Simulation summary

We ran r2SCAN+U on Ce$_2$SrO$_4$ (Pnma) and found that its mean Bader basin volume V$_{Bader}$ of Sr is 17.2 Å³, its mean Bader basin volume V$_{Bader}$ of Ce is 17.9 Å³ and its mean Bader basin volume V$_{Bader}$ of O is 15.3 Å³. When PuCe$_3$K$_3$Se$_8$ (R-3m) is calculated with r2SCAN+rVV10, the mean Bader basin volume V$_{Bader}$ of K is 22.1 Å³, the mean Bader basin volume V$_{Bader}$ of Ce is 20.9 Å³, the mean Bader basin volume V$_{Bader}$ of Pu is 21.1 Å³ and the mean Bader basin volume V$_{Bader}$ of Se is 40.6 Å³. When Tl4V2O7 (P-3m1) is calculated with DFT-r2SCAN, the mean Bader basin volume V$_{Bader}$ of Tl is 28.2 Å³, the mean Bader basin volume V$_{Bader}$ of V is 7.7 Å³ and the mean Bader basin volume V$_{Bader}$ of O is 15.7 Å³. We ran r2SCAN+rVV10 on H$_3$O$_7$UV (P2$_1$/c) and found that its mean Bader basin volume V$_{Bader}$ of U is 14.1 Å³, its mean Bader basin volume V$_{Bader}$ of V is 7.1 Å³, its mean Bader basin volume V$_{Bader}$ of O is 15.8 Å³ and its mean Bader basin volume V$_{Bader}$ of H is 1.4 Å³. We ran r2SCAN+U on VMnO$_4$ (Cm) and found that its mean Bader basin volume V$_{Bader}$ of Mn is 7.7 Å³, its mean Bader basin volume V$_{Bader}$ of V is 6.5 Å³ and its mean Bader basin volume V$_{Bader}$ of O is 12.3 Å³. We ran DFT-r2SCAN on AgPd$_6$Sc (P4/mmm) and found that its mean Bader basin volume V$_{Bader}$ of Sc is 9.7 Å³, its mean Bader basin volume V$_{Bader}$ of Pd is 16.7 Å³ and its mean Bader basin volume V$_{Bader}$ of Ag is 15.1 Å³. When La2IrPt3Sb4 (P-4m2) is calculated with DFT-r2SCAN, the mean Bader basin volume V$_{Bader}$ of La is 22.8 Å³, the mean Bader basin volume V$_{Bader}$ of Ir is 23.7 Å³, the mean Bader basin volume V$_{Bader}$ of Pt is 24.3 Å³ and the mean Bader basin volume V$_{Bader}$ of Sb is 21.4 Å³. We ran DFT-r2SCAN on half-Heusler ScPdBi (F-43m) and found that its mean Bader basin volume V$_{Bader}$ of Sc is 12.3 Å³, its mean Bader basin volume V$_{Bader}$ of Pd is 23.9 Å³ and its mean Bader basin volume V$_{Bader}$ of Bi is 31.5 Å³. When Y2ZnTe (Cmcm) is calculated with r2SCAN+rVV10, the mean Bader basin volume V$_{Bader}$ of Y is 18.1 Å³, the mean Bader basin volume V$_{Bader}$ of Zn is 30.1 Å³ and the mean Bader basin volume V$_{Bader}$ of Te is 38.7 Å³. When Sr3CaRu2O9 (P21/c) is calculated with DFT-r2SCAN, the mean Bader basin volume V$_{Bader}$ of Sr is 16.2 Å³, the mean Bader basin volume V$_{Bader}$ of Ca is 10.5 Å³, the mean Bader basin volume V$_{Bader}$ of Ru is 9.8 Å³ and the mean Bader basin volume V$_{Bader}$ of O is 13.1 Å³. When TaKSe$_3$ (P6$_3$mc) is calculated with r2SCAN+rVV10, the mean Bader basin volume V$_{Bader}$ of K is 22.4 Å³, the mean Bader basin volume V$_{Bader}$ of Ta is 13.2 Å³ and the mean Bader basin volume V$_{Bader}$ of Se is 34.2 Å³. When IrSnBiO$_6$ (P-31c) is calculated with DFT-r2SCAN, the mean Bader basin volume V$_{Bader}$ of Bi is 17.9 Å³, the mean Bader basin volume V$_{Bader}$ of Sn is 10.2 Å³, the mean Bader basin volume V$_{Bader}$ of Ir is 11.5 Å³ and the mean Bader basin volume V$_{Bader}$ of O is 13.4 Å³. When TiBa$_3$As$_3$ (Cmce) is calculated with r2SCAN+rVV10, the mean Bader basin volume V$_{Bader}$ of Ba is 30.5 Å³, the mean Bader basin volume V$_{Bader}$ of Ti is 12.1 Å³ and the mean Bader basin volume V$_{Bader}$ of As is 41.9 Å³. We ran DFT-r2SCAN on PtZn6Ga12 (R-3) and found that its mean Bader basin volume V$_{Bader}$ of Pt is 24.5 Å³, its mean Bader basin volume V$_{Bader}$ of Zn is 15.6 Å³ and its mean Bader basin volume V$_{Bader}$ of Ga is 17.7 Å³. We ran r2SCAN+rVV10 on C$_6$H$_9$BrN$_4$O (P-1) and found that its mean Bader basin volume V$_{Bader}$ of C is 9.9 Å³, its mean Bader basin volume V$_{Bader}$ of H is 4.0 Å³, its mean Bader basin volume V$_{Bader}$ of O is 20.9 Å³, its mean Bader basin volume V$_{Bader}$ of N is 13.4 Å³ and its mean Bader basin volume V$_{Bader}$ of Br is 41.7 Å³. We ran r2SCAN+rVV10 on BaCaAuSb (F-43m) and found that its mean Bader basin volume V$_{Bader}$ of Ba is 26.1 Å³, its mean Bader basin volume V$_{Bader}$ of Ca is 15.9 Å³, its mean Bader basin volume V$_{Bader}$ of Au is 35.5 Å³ and its mean Bader basin volume V$_{Bader}$ of Sb is 43.9 Å³. When La$_3$Ba$_2$S$_6$ (C2/m) is calculated with r2SCAN+rVV10, the mean Bader basin volume V$_{Bader}$ of Ba is 28.1 Å³, the mean Bader basin volume V$_{Bader}$ of La is 21.9 Å³ and the mean Bader basin volume V$_{Bader}$ of S is 35.2 Å³. When SnLa$_2$P (Cmcm) is calculated with r2SCAN+rVV10, the mean Bader basin volume V$_{Bader}$ of La is 24.7 Å³, the mean Bader basin volume V$_{Bader}$ of Sn is 35.1 Å³ and the mean Bader basin volume V$_{Bader}$ of P is 35.1 Å³. When Au$_6$CuPt$_2$ (C2/m) is calculated with DFT-r2SCAN, the mean Bader basin volume V$_{Bader}$ of Pt is 16.8 Å³, the mean Bader basin volume V$_{Bader}$ of Cu is 11.4 Å³ and the mean Bader basin volume V$_{Bader}$ of Au is 17.1 Å³. We ran DFT-r2SCAN on Sn$_2$InCu$_2$ (C2/c) and found that its mean Bader basin volume V$_{Bader}$ of Cu is 15.7 Å³, its mean Bader basin volume V$_{Bader}$ of In is 22.9 Å³ and its mean Bader basin volume V$_{Bader}$ of Sn is 25.2 Å³. We ran r2SCAN+rVV10 on InSrK$_2$As$_2$ (Pmc2$_1$) and found that its mean Bader basin volume V$_{Bader}$ of K is 23.1 Å³, its mean Bader basin volume V$_{Bader}$ of Sr is 21.0 Å³, its mean Bader basin volume V$_{Bader}$ of In is 29.6 Å³ and its mean Bader basin volume V$_{Bader}$ of As is 42.2 Å³. We ran r2SCAN+rVV10 on HgAcCsTe$_3$ (Cmcm) and found that its mean Bader basin volume V$_{Bader}$ of Cs is 39.9 Å³, its mean Bader basin volume V$_{Bader}$ of Hg is 28.3 Å³, its mean Bader basin volume V$_{Bader}$ of Ac is 26.9 Å³ and its mean Bader basin volume V$_{Bader}$ of Te is 49.7 Å³. We ran r2SCAN+U on CoCaK$_2$F$_6$ (P2/m) and found that its mean Bader basin volume V$_{Bader}$ of K is 19.8 Å³, its mean Bader basin volume V$_{Bader}$ of Ca is 10.8 Å³, its mean Bader basin volume V$_{Bader}$ of Co is 9.2 Å³ and its mean Bader basin volume V$_{Bader}$ of F is 15.5 Å³. We ran DFT-r2SCAN on Pd$_3$Ba$_2$P (Pmm2) and found that its mean Bader basin volume V$_{Bader}$ of Ba is 26.4 Å³, its mean Bader basin volume V$_{Bader}$ of Pd is 25.2 Å³ and its mean Bader basin volume V$_{Bader}$ of P is 23.4 Å³.